Simulation summary

Fe2Ca2N3 (space group C2/m), -1.6% strain applied along the [010] axis by GGA-PBEsol -> density of states within about 0.2 eV of the Fermi level 0.597 states/eV per atom, energy relative to the unstrained cell 1.393 meV/atom, uniaxial stress, positive in tension -2.240 GPa
Al5NPAs3 (space group R3m), pressure: 6 GPa by optPBE-vdW -> volume 19.1 Å³ per atom
Cd2Ag3PO6 (space group C2/m) by GGA-PBEsol -> elastic Debye temperature 304.6 K
Al12W2NbTi (space group Pmmm), +1.5% strain applied along the [100] axis by HSE -> volume 15.3 Å³ per atom
L10 IrNb, -2.4% biaxial strain parallel to (100), zero out-of-plane strain by DFT-LDA -> theoretical band gap 0.00 eV; vs experimental value: unstrained IrNb (phase not stated): band gap = 0 eV (a metal, no gap)
Al5NiPt2Co2 (space group Amm2) by r²SCAN -> density of states within about 0.2 eV of the Fermi level 0.394 states/eV per atom, spin polarisation near the Fermi level -11.06 %, largest spin moment on one atom 1.011 μB
CoRh3 (space group Pm-3m), +1.5% uniaxial deformation along [110], cell otherwise fixed by SevenNet-l3i5 (machine-learned potential) -> energy relative to the unstrained cell 3.699 meV/atom, uniaxial stress, positive in tension 5.738 GPa
GaLiC4N4 (space group P-43m) by GGA-PBEsol -> shear modulus (Hill average) 3.20 GPa, Young's modulus (Hill average) 9.20 GPa, elastic constant C11 27.58 GPa, elastic constant C12 24.13 GPa, elastic constant C44 4.83 GPa